Calculated properties

Task: estimate the EDIP (force field) result for a neutral monovacancy (site 2 of 3) in open-framework Si (Si24) (36-atom host supercell, chemical potentials taken from the elemental phases).
Answer: formation energy 3.16 eV